Formula  Symmetry  Method  Bulk modulus [GPa]
RbHfBr3  P63/mmc  SevenNet-0 (machine-learned potential)  15